DFT results

Formula & Space group & System & Method & Remark & Electron work function [eV] \\
\hline
Ta5W4Zn & - & (101) film, about 13 Å thick ({510} on the underlying cubic axes), with V for the outermost Ta & DFT-r2SCAN & doubtful & 3.85 \\
GeTi$_{2}$ & P$\bar{6}$2m & (10$\bar{1}$0) surface plane, thickness t = 17.9 Å & DFT-PBEsol & - & 4.02 \\
trititanium aluminide & Pmmn & (001) surface plane, thickness t = 10.1 Å & DFT-r2SCAN & - & 3.41 \\
Ba$_{3}$LaO$_{4}$ & C2/m & (010) surface plane, thickness t = 7.5 Å & r2SCAN+D3(BJ)-ATM & - & 2.81 \\
MoN$_{3}$Ta$_{2}$ & P$\bar{6}$m2 & (11$\bar{2}$0) surface plane, thickness t = 8.7 Å & DFT-PBEsol & - & 4.47 \\
Ag$_{4}$Au & - & film with its surfaces parallel to the (001) planes, ~10 Å thick ({100} of the parent cubic lattice) & DFT-r2SCAN & doubtful & 4.16 \\
Y3ZnGa3Ge2 & P-62m & (10-10) surface, 6.1 Å film & DFT-HSE06 & - & 2.99 \\
Ag$_{2}$CuSe$_{4}$Sn & I$\bar{4}$2m & (100) surface plane, thickness t = 8.5 Å & r2SCAN+D3(BJ) & - & 5.16 \\
epsilon-Ti2N & P42/mnm & (101) surface, 7.7 Å film & N12 & - & 2.65 \\
AuBaMg$_{2}$ & - & film with its surfaces parallel to the (001) planes, ≈13-Å-thick layer with the outermost Mg substituted by In, indices in the ordered crystal's lattice basis & HSEsol & - & 3.71 \\
Mg$_{2}$PtSn & P6$_{3}$/mmc & (11$\bar{2}$0) surface plane, thickness t = 11.5 Å & DFT (LDA) & - & 4.29 \\
Cu$_{5}$Rh & P4/mmm & (110) surface plane, thickness t = 7.3 Å & r2SCAN+rVV10 & - & 4.83 \\
Au4Ag3Sn2 & C2/m & (110) surface, 7.7 Å film & DFT-HSE06 & - & 4.51 \\
B2 RuV & Pm$\bar{3}$m & (110) surface plane, thickness t = 6.3 Å & DFT-r2SCAN & - & 4.72 \\
Ru2PtNiAl4 & P4mm & (110) surface, 10.6 Å film & DFT-PBEsol & - & 4.88 \\
TiTa8 & I4/mmm & (100) surface, 4.9 Å film & DFT-HSE06 & - & 3.72 \\
Mn4RhCo3 & I4/mmm & (100) surface, 10.1 Å film & AM05 & - & 4.48 \\
Rh$_{3}$W & I4/mmm & (100) surface plane, thickness t = 3.8 Å & SOGGA & - & 4.82 \\
Hf$_{3}$Se$_{4}$ & C2/m & (110) surface plane, thickness t = 13.7 Å & SCAN+rVV10 & - & 4.21 \\
AlHf$_{2}$Ni$_{2}$Sb & I$\bar{4}$2d & (010) surface plane, thickness t = 10.5 Å & DFT-PBEsol & - & 4.09 \\
Ta5Ru & P4/mmm & (110) surface, 11.3 Å film & DFT-r2SCAN & - & 4.64 \\
CaLa$_{2}$Ni$_{2}$ & Cmmm & (100) surface plane, thickness t = 6.2 Å & DFT-PBEsol & - & 2.88 \\
PtCu6 & I4/mmm & (101) surface, 8.0 Å film & DFT-r2SCAN & - & 4.59 \\
GeHfSiTi & P2$_{1}$/m & (010) surface plane, thickness t = 5.5 Å & DFT-r2SCAN & - & 3.97 \\
Ag$_{2}$W$_{5}$ & C2/m & (110) surface plane, thickness t = 13.1 Å & HISS & - & 4.64 \\
BaNiSn2 & R-3m & (11-20) surface, 8.7 Å film & DFT-HSE06 & - & 3.40 \\
Sc6GeS5 & C2/m & (010) surface, 11.0 Å film & DFT-HSE06 & - & 2.85 \\
BaCuSi & P$\bar{6}$m2 & (11$\bar{2}$0) surface plane, thickness t = 12.3 Å & r2SCAN+SOC & - & 2.89 \\
HfPtRuSi$_{2}$ & I$\bar{4}$m2 & (100) surface plane, thickness t = 7.9 Å & DFT-PBEsol & - & 4.76 \\
Hf2NbTe2 & I4/mmm & sheet, 1 layer & SCAN+rVV10 & - & 4.03 \\
BPSi$_{2}$ & I$\bar{4}$2d & (110) surface plane, thickness t = 8.8 Å & DFT-r2SCAN & - & 4.81 \\
CrMnRuSb & F$\bar{4}$3m & (110) surface plane, thickness t = 4.3 Å & PBEsol+SOC & - & 4.24 \\